| formula | symmetry | system | method | remark | result |
|---|---|---|---|---|---|
| Ir adatom on a free-standing GaS monolayer containing a single top-layer S vacancy | - | - | r2SCAN+rVV10 | this method missed its lab check | binding energy at the most stable site, relative to the free atom (positive = bound) 7.74 eV; energy at the most stable site relative to bulk Ir -0.16 eV; ΔE_min (ref. adatom on pristine sheet) -4.47 eV |
| single Li atom on freestanding pristine monolayer 1T-PtSe₂ | - | - | rev-vdW-DF2 on r2SCAN+rVV10 geometries | the same calculation in r2SCAN+rVV10 missed its lab check | binding energy at the most stable site, relative to the free atom (positive = bound) 2.01 eV; ETS − E_free atom for penetration through the sheet -0.29 eV |
| single Mn atom on freestanding monolayer h-BN with a divacancy | - | - | rev-vdW-DF2 on r2SCAN+rVV10 geometries | the same calculation in r2SCAN+rVV10 missed its lab check | binding energy at the most stable site, relative to the free atom (positive = bound) 6.75 eV; ETS − E_free atom for penetration through the sheet -6.67 eV; ΔE_min (ref. adatom on pristine sheet) -6.59 eV; relative energy of the pass-through transition state (zero: adatom on pristine sheet) -6.51 eV |
| single Ru atom on unsupported graphene with a six-carbon hole (one ring) functionalized with H, one per rim atom on all 6 rim atoms | - | - | RPBE on r2SCAN+rVV10 geometries | the same calculation in r2SCAN+rVV10 missed its lab check; a lower state that displaces an atom of the sheet isn't counted; a site away from the opening is lower | binding energy at the most stable site, relative to the free atom (positive = bound) 1.28 eV; ΔE_min (ref. adatom on pristine sheet) -0.37 eV |
| single Cu atom on suspended pristine single-layer h-BN, 6% biaxial tension applied | - | - | r2SCAN+rVV10 | this method missed its lab check | binding energy at the most stable site, relative to the free atom (positive = bound) 0.72 eV; ETS − E_free atom for penetration through the sheet 3.06 eV; energy at the most stable site relative to bulk Cu 3.42 eV; ΔETS for passing through the sheet (ref. bulk Cu) 7.20 eV |
| one Ir atom on free-standing pristine monolayer 1T-ZrS2 | - | - | r2SCAN+rVV10 | this method missed its lab check | binding energy at the most stable site, relative to the free atom (positive = bound) 5.26 eV; energy at the most stable site relative to bulk Ir 2.33 eV |
| one Se atom on free-standing graphene with a six-atom hole (one ring) | - | - | HSE06-D3(BJ) on r2SCAN+rVV10 geometries | barely checked against measurements | binding energy at the most stable site (relative to the free atom, positive if bound) 6.92 eV |
| Al | Fm-3m | Mo-H pair (Mo on Al's site and interstitial H), 108-site supercell, 4.35 Å apart, sharing 1 host neighbour, H beside 4 Al | PBEsol on rescaled r2SCAN geometries | not checked against measurements; takes r2SCAN's k-mesh correction, which is too large for this functional; may not be converged with the k-mesh | binding energy of the complex (positive if association is favoured) -0.031 eV |
| single Mn atom on free-standing ML 1H-WS₂ with an in-plane S divacancy, both vacancies in the top face at adjacent sites | - | - | HSE06+rVV10 on r2SCAN+rVV10 geometries | the same calculation in r2SCAN+rVV10 missed its lab check | binding energy at the most stable site, relative to the free atom (positive = bound) 2.91 eV; ETS − E_free atom for penetration through the sheet 2.01 eV; ΔE_min (ref. adatom on pristine sheet) -2.58 eV; relative energy of the pass-through transition state (zero: adatom on pristine sheet) 2.34 eV |
| one In atom on defect-free freestanding single-layer InSe | - | - | HSE06+rVV10 on r2SCAN+rVV10 geometries | the same calculation in r2SCAN+rVV10 missed its lab check; may not be converged | binding energy at the most stable site, relative to the free atom (positive = bound) 1.13 eV; ETS − E_free atom for penetration through the sheet 0.60 eV |
| elemental silver | Fm-3m | substitutional Cu-In pair (both on Ag sites), 108-site supercell, 5.02 Å apart, on lattice sites 5.03 Å apart, sharing 2 host neighbours | RPBE on rescaled r2SCAN geometries | the same calculation in r2SCAN missed its lab check on indium's pairs in Cu and Ag | binding energy of the complex (positive if association is favoured) 0.002 eV |
| Na adatom on free-standing O-doped 1H-MoSe₂ monolayer (one upper-face Se replaced by O) | - | - | rev-vdW-DF2 on r2SCAN+rVV10 geometries | the same calculation in r2SCAN+rVV10 missed its lab check | binding energy at the most stable site, relative to the free atom (positive = bound) 1.37 eV; ETS − E_free atom for penetration through the sheet 3.99 eV; ΔE_min (ref. adatom on pristine sheet) -0.51 eV; relative energy of the pass-through transition state (zero: adatom on pristine sheet) 4.86 eV |
| single W atom on freestanding 1H-MoS₂ monolayer with one S vacancy in the top S layer | - | - | RPBE on r2SCAN+rVV10 geometries | the same calculation in r2SCAN+rVV10 missed its lab check; a lower state that displaces an atom of the sheet isn't counted | binding energy at the most stable site, relative to the free atom (positive = bound) 3.96 eV; ΔE_min (ref. adatom on pristine sheet) -2.65 eV |
| single Ta atom on freestanding monolayer h-BN with a divacancy | - | - | HSE06+rVV10 on r2SCAN+rVV10 geometries | the same calculation in r2SCAN+rVV10 missed its lab check | binding energy at the most stable site, relative to the free atom (positive = bound) 10.51 eV; ETS − E_free atom for penetration through the sheet -9.53 eV; ΔE_min (ref. adatom on pristine sheet) -9.83 eV; relative energy of the pass-through transition state (zero: adatom on pristine sheet) -8.85 eV |
| single Y atom on freestanding monolayer h-BN with a tetravacancy (one B and its three nearest neighbours missing) | - | - | RPBE on r2SCAN+rVV10 geometries | the same calculation in r2SCAN+rVV10 missed its lab check | binding energy at the most stable site, relative to the free atom (positive = bound) 1.96 eV; ETS − E_free atom for penetration through the sheet -1.85 eV; ΔE_min (ref. adatom on pristine sheet) -2.01 eV; relative energy of the pass-through transition state (zero: adatom on pristine sheet) -1.90 eV |
| copper | Fm-3m | substitutional-interstitial Mg-O pair (Mg on the Cu site), 108-site supercell | DFT (r2SCAN) | not checked against measurements | Eb of the most stable configuration found (Eb > 0 for attraction) 0.794 eV |